Calculations on the reaction Mo(PhEt)2 → C16H19Mo* + H* (by C-H scission; Mo(PhEt)2 = bis(ethylbenzene)molybdenum) at a full inhibitor layer of (dimethylamino)trimethylsilane (bound by SiMe3(NMe2) → SiC5H14N* + ½ H2; 2.0 per nm²), less one molecule per cell, on bare tungsten(110) (1.48 nm² supercell, gas pressure 10 Pa) with transition-state theory on rev-vdW-DF2//r²SCAN+rVV10 (remark: not checked against measurements; a structure isn't fully relaxed; with estimated vibrations) yield a log10 of the site-normalised net rate (s⁻¹) at 150 °C, parallel reactions not considered of 4.2, a log10 of the site-normalised net rate (s⁻¹) at 250 °C, parallel reactions not considered of 4.1 and a log10 of the site-normalised net rate (s⁻¹) at 350 °C, parallel reactions not considered of 4.1.
With transition-state theory on optB88-vdW//r²SCAN+rVV10, we obtain for the reaction O-[C3H9Si]* + Ru(acac)2(CO)2 → O-Ru(acac)(CO)2* + [C3H9Si]acac (Ru(acac)2(CO)2 = bis(acetylacetonato)dicarbonylruthenium) at a full inhibitor layer of (dimethylamino)trimethylsilane (bound by SiMe3(NMe2) + H* → SiC3H9* + C2H7N; 0.7 per nm²) on methyl-terminated amorphous SiO2 with residual OH (2.8 Si-CH3 and 1.4 OH per nm²), a model of SiOCH (1.45 nm² supercell, gas pressure 10 Pa) (remark: not checked against measurements; one patch of a glass that a learned potential made; the slab may have a lower form; with estimated vibrations) a log10 of the site-normalised net rate (s⁻¹) at 150 °C, parallel reactions not considered of -29.5, a log10 of the site-normalised net rate (s⁻¹) at 250 °C, parallel reactions not considered of -24.4 and a log10 of the site-normalised net rate (s⁻¹) at 350 °C, parallel reactions not considered of -21.0.
With transition-state theory on r²SCAN+rVV10, we obtain for the reaction CH3S* + H2 → MeSH + H* at a full inhibitor layer of methanethiol (bound by MeSH → CH3S* + ½ H2; 6.1 per nm²) on bare copper(111) (1.48 nm² supercell, gas pressure 10 Pa) (remark: this method missed its lab check on layers' densities and losses; a higher saddle may lie on the way) a log10 of the site-normalised net rate (s⁻¹) at 150 °C, parallel reactions not considered of -8.2, a log10 of the site-normalised net rate (s⁻¹) at 250 °C, parallel reactions not considered of -6.1, a log10 of the site-normalised net rate (s⁻¹) at 350 °C, parallel reactions not considered of -4.7 and a log10 of the site-normalised net rate (s⁻¹) at 450 °C, parallel reactions not considered of -3.7.
Calculations on the reaction Ru(tmm)(CO)3 → Ru(tmm)(CO)2* + CO* (Ru(tmm)(CO)3 = tricarbonyl(trimethylenemethane)ruthenium) at a full inhibitor layer of butylphosphonic acid (bound by BuPO3H2 → PC4H10O3* + ½ H2; 5.7 per nm²) on bare ruthenium(0001) (1.57 nm² supercell, gas pressure 10 Pa) with transition-state theory on rev-vdW-DF2//r²SCAN+rVV10 (remark: not checked against measurements; a structure isn't fully relaxed; a surface atom is drawn up, over an unknown barrier; from a constrained structure, not a true saddle; other bonds change too; the final products' energy is unknown; the reference layer relaxed to a lower form; with estimated vibrations) yield a log10 of the site-normalised net rate (s⁻¹) at 150 °C, parallel reactions not considered of -67.0, a log10 of the site-normalised net rate (s⁻¹) at 250 °C, parallel reactions not considered of -54.4 and a log10 of the site-normalised net rate (s⁻¹) at 350 °C, parallel reactions not considered of -45.9.
With transition-state theory on HSE06-D3(BJ)//r²SCAN+rVV10, we obtain for the reaction Ru(chd)(CO)3 → Ru(chd)(CO)2* + CO (Ru(chd)(CO)3 = tricarbonyl(1,3-cyclohexadiene)ruthenium) on amorphous HfO2 with 6.7 OH per nm² (1.19 nm² cell, gas at 10 Pa) (remark: r2SCAN+rVV10 missed its lab check on sticking probabilities; one patch of a glass that a learned potential made) a log10 of the site-normalised net rate (s⁻¹) at 150 °C, parallel reactions not considered of -6.8, a log10 of the site-normalised net rate (s⁻¹) at 250 °C, parallel reactions not considered of -5.5, a log10 of the site-normalised net rate (s⁻¹) at 350 °C, parallel reactions not considered of -4.8 and a log10 of the site-normalised net rate (s⁻¹) at 450 °C, parallel reactions not considered of -4.3.
Calculations on the reaction Mo(CO)6 → MoC6O6(NH2)* (in which the surface's Si-N bond parts, with what it took from the surface in brackets) at a full inhibitor layer of methanesulfonic acid (bound by MeSO3H + NH2* → CH3SO3* + NH3; 3.4 per nm²), less one molecule per cell, on non-crystalline Si3N4 with 4.3 surface NH2 and 4.3 surface NH per square nanometer (1.16 nm² supercell, gas pressure 10 Pa) with transition-state theory on rev-vdW-DF2//r²SCAN+rVV10 (remark: not checked against measurements; its edge-sharing tetrahedra may be unusually reactive; one patch of a glass that a learned potential made; the product can fall back, so it assumes a further step that takes 1 s; the slab has a lower form; with estimated vibrations) yield a log10 of the site-normalised net rate (s⁻¹) at 150 °C, parallel reactions not considered of -19.9, a log10 of the site-normalised net rate (s⁻¹) at 250 °C, parallel reactions not considered of -18.5 and a log10 of the site-normalised net rate (s⁻¹) at 350 °C, parallel reactions not considered of -17.7.
Calculations on the reaction [C4H10N]* + Ru(tmm)(CO)3 → [C4H10N]Ru(tmm)(CO)2* + CO (Ru(tmm)(CO)3 = tricarbonyl(trimethylenemethane)ruthenium) at a full inhibitor layer of butylamine (bound by BuNH2 → C4H10N* + ½ H2; 5.6 per nm²) on bare TiN(100) surface (1.78 nm² supercell, gas pressure 10 Pa) with transition-state theory on rev-vdW-DF2//r²SCAN+rVV10 (remark: not checked against measurements; from a constrained structure, not a true saddle; its electronic state is in doubt; the final products' energy is unknown; with estimated vibrations) yield a log10 of the site-normalised net rate (s⁻¹) at 150 °C, parallel reactions not considered of -47.7, a log10 of the site-normalised net rate (s⁻¹) at 250 °C, parallel reactions not considered of -39.0 and a log10 of the site-normalised net rate (s⁻¹) at 350 °C, parallel reactions not considered of -33.1.
With transition-state theory on optB88-vdW//r²SCAN+rVV10, we obtain for the reaction O-[C3H9Si]* + HfCl4 → O-HfCl3* + [C3H9Si]Cl at a full inhibitor layer of (dimethylamino)trimethylsilane (bound by SiMe3(NMe2) + H* → SiC3H9* + C2H7N; 2.7 per nm²) on amorphous Al2O3 surface with an OH density of 7.2 nm⁻² (1.11 nm² supercell, gas pressure 10 Pa) (remark: not checked against measurements; one patch of a glass that a learned potential made; the slab has a lower form; with estimated vibrations) a log10 of the site-normalised net rate (s⁻¹) at 150 °C, parallel reactions not considered of -6.0, a log10 of the site-normalised net rate (s⁻¹) at 250 °C, parallel reactions not considered of -5.2 and a log10 of the site-normalised net rate (s⁻¹) at 350 °C, parallel reactions not considered of -4.6.